crystal & symmetry & functional & volume per atom [Å^3/atom] \\
\hline
TiPd5Al4 & P4/mmm & DFT (r2SCAN) & 14.5 \\
HfZrCuZn & P4mm & DFT (r2SCAN) & 17.6 \\
Ti2Ni3Zn2 & R-3m & DFT (r2SCAN) & 13.4 \\
Ba$_3$CeSn$_2$O$_9$ & P-3m1 & DFT (r2SCAN) & 15.2 \\
MgZnSnSe4 & I-4 & r2SCAN+rVV10 & 26.4 \\
LaSc$_2$Au$_3$ & P4/mmm & DFT (r2SCAN) & 21.5 \\
DyWO4Cl & C2/m & DFT (r2SCAN) & 17.3 \\
MgFeO3 & Pnma & r2SCAN+U & 9.5 \\
Zr$_2$CoRh & Pmc2$_1$ & DFT (r2SCAN) & 17.2 \\
Ba$_3$CdPtO$_6$ & R-3c & DFT (r2SCAN) & 16.1 \\
Y$_2$IrPd$_3$Ge$_4$ & P4mm & DFT (r2SCAN) & 18.2 \\
Na$_2$LiLaI$_6$ & R3 & r2SCAN+rVV10 & 37.7 \\
LaAcO2Te & I4mm & DFT (r2SCAN) & 23.6 \\
AmNi$_2$GeP & I4mm & DFT (r2SCAN) & 15.5 \\
NbPdSn & P6$_3$/mmc & DFT (r2SCAN) & 17.9 \\
Na2HAsO4 & P21 & DFT (r2SCAN) & 12.4 \\